| formula | system | method | remark | result |
|---|---|---|---|---|
| 3C polytype of SiC (F-43m) with tellurium substituting for 6.25% of the silicon at a dopant density of 3.0×10²¹ cm⁻³ | neutral dopants in a periodic supercell, undoped r2SCAN lattice parameters, without SOC | TASK on r2SCAN geometries | not checked against measurements | E$_F$ − E$_{CBM}$ of the pure host at equal electron concentration with a homogeneous compensating background charge 1.538 eV |
| SiGe (F-43m) at a substitutional P doping level of 2.2×10²⁰ cm⁻³ (Ge-site dopant fraction x = 0.926%) | ordered alloy, periodic dopants in charge state q = 0, undoped lattice parameters from r2SCAN, w/o SOC | DFT-r2SCAN | not checked against measurements | E$_F$ − E$_{CBM}$ of the pure host at equal electron concentration with a homogeneous compensating background charge 0.105 eV |
| Si3Ge (P-4m2) with As on 1.56% of the Ge sites (1.9×10²⁰ cm⁻³) | ordered alloy, periodic array of neutral dopants, at the undoped r2SCAN lattice, no spin-orbit coupling | TASK on r2SCAN geometries | not checked against measurements | E$_F$ relative to the CB edge (undoped host, rigid bands, equal number of added electrons) 0.267 eV; rigid-band density of states at the Fermi level of the undoped host at the same electron concentration 1.8e+21 per eV per cm³ |
| bulk ZnO (P63mc) in which titanium occupies 2.78% of the zinc positions (impurity density 1.2×10²¹ cm⁻³) | neutral dopants in a periodic supercell, undoped r2SCAN lattice parameters, without SOC | LAK on r2SCAN geometries | not checked against measurements | E$_F$ − E$_{CBM}$ of the pure host at equal electron concentration with a homogeneous compensating background charge 1.653 eV |
| P-4m2 Si$_3$Ge with 7.5×10²⁰ Bi atoms/cm³ occupying 6.25% of the Ge positions | ordered alloy, periodic dopants in charge state q = 0, undoped lattice parameters from r2SCAN, w/o SOC | HSE06 on r2SCAN geometries | not checked against measurements; the sampled k-points may miss some valleys | Fermi energy E$_F$ above the conduction-band minimum (CBM) 0.544 eV |
| InGaZnO4 (R3m) with Ta on 25% of the Ga sites (3.1×10²¹ cm⁻³) | crystal with Ga and Zn in separate layers, periodic array of neutral dopants, at the undoped r2SCAN lattice, no spin-orbit coupling | HSE06 on r2SCAN geometries | not checked against measurements; dopant states pin the Fermi level, so the carrier count is an estimate | E$_F$ relative to the CB edge (undoped host, rigid bands, equal number of added electrons) 2.393 eV; rigid-band density of states at the Fermi level of the undoped host at the same electron concentration 4.1e+21 per eV per cm³ |
| Ia-3 In$_2$O$_3$ containing 1.9×10²¹ Sn atoms/cm³ in place of 6.25% of the In atoms | neutral dopant in a periodic supercell, site coordinated by 6 O, undoped r2SCAN lattice parameters, site symmetry -3, without SOC | HSE06 on r2SCAN geometries | not checked against measurements; another form is close in energy, and other methods may prefer it | E$_F$ − E$_{CBM}$ of the pure host at equal electron concentration with a homogeneous compensating background charge 1.774 eV |
| 3C polytype of SiC (F-43m) with antimony substituting for 3.12% of the carbon at a dopant density of 1.5×10²¹ cm⁻³ | neutral dopants in a periodic supercell, undoped r2SCAN lattice parameters, without SOC | LAK on r2SCAN geometries | not checked against measurements | E$_F$ relative to the CB edge (undoped host, rigid bands, equal number of added electrons) 0.627 eV; rigid-band density of states at the Fermi level of the undoped host at the same electron concentration 4e+21 per eV per cm³ |
| 3C polytype of SiC (F-43m) in which bismuth substitutes for 1.56% of the silicon atoms (7.6×10²⁰ dopants per cm³) | neutral dopants in a periodic supercell, undoped r2SCAN lattice parameters, without SOC | DFT-r2SCAN | not checked against measurements | E$_F$ − E$_{CBM}$ of the pure host at equal electron concentration with a homogeneous compensating background charge 0.422 eV |
| ZnO (space group P6_3mc) doped with 8.8×10²⁰ cm⁻³ of Ge replacing 2.08% of the Zn atoms | neutral dopants in a periodic supercell, undoped r2SCAN lattice parameters, without SOC | HSE06 on r2SCAN geometries | not checked against measurements | E$_F$ relative to the CB edge (undoped host, rigid bands, equal number of added electrons) 1.443 eV; rigid-band density of states at the Fermi level of the undoped host at the same electron concentration 2.5e+21 per eV per cm³ |
| β-Ga$_2$O$_3$ (C2/m) with 8.33% Ta occupancy of the Ga sublattice (N_Ta = 3.2×10²¹ cm⁻³) | periodic neutral impurity centers, 6 O in the first coordination shell, pristine r2SCAN lattice vectors, non-SOC calculation | DFT-r2SCAN | not checked against measurements; the band is ill-defined, so it's taken as rigid; dopant states pin the Fermi level, so the carrier count is an estimate | Fermi energy E$_F$ above the conduction-band minimum (CBM) 1.567 eV |
| 3C polytype of SiC (F-43m) in which phosphorus substitutes for 1.56% of the carbon atoms (7.6×10²⁰ dopants per cm³) | neutral dopants in a periodic supercell, undoped r2SCAN lattice parameters, without SOC | HSE06 on r2SCAN geometries | not checked against measurements | E$_F$ − E$_{CBM}$ of the pure host at equal electron concentration with a homogeneous compensating background charge 0.436 eV |
| SnO2 (P42/mnm) with Br on 3.12% of the O sites (1.7×10²¹ cm⁻³) | periodic array of neutral dopants, at the undoped r2SCAN lattice, site symmetry m, no spin-orbit coupling | LAK on r2SCAN geometries | not checked against measurements; another form is close in energy, and other methods may prefer it | Fermi energy E$_F$ above the conduction-band minimum (CBM) 1.493 eV |
| bulk ZnO (P63mc) in which boron occupies 6.25% of the zinc positions (impurity density 2.6×10²¹ cm⁻³) | neutral dopants in a periodic supercell, undoped r2SCAN lattice parameters, without SOC | HSE06 on r2SCAN geometries | not checked against measurements | E$_F$ relative to the CB edge (undoped host, rigid bands, equal number of added electrons) 1.760 eV; rigid-band density of states at the Fermi level of the undoped host at the same electron concentration 3.1e+21 per eV per cm³ |
| Si$_3$Ge (P-4m2) at a substitutional Te doping level of 1.5×10²¹/cm³ (12.5% of Ge positions) | ordered alloy, periodic dopants in charge state q = 0, undoped lattice parameters from r2SCAN, w/o SOC | DFT-r2SCAN | not checked against measurements; the Fermi level is uncertain; the sampled k-points may miss some valleys | Fermi energy E$_F$ above the conduction-band minimum (CBM) 0.881 eV |
| β-Ga2O3 (C2/m) with Ce on 4.17% of the Ga sites (1.6×10²¹ cm⁻³) | periodic array of neutral dopants, site beside 6 O, at the undoped r2SCAN lattice, site symmetry m, no spin-orbit coupling | TASK on r2SCAN geometries | not checked against measurements; dopant states pin the Fermi level, so the carrier count is an estimate | Fermi energy E$_F$ above the conduction-band minimum (CBM) 0.324 eV |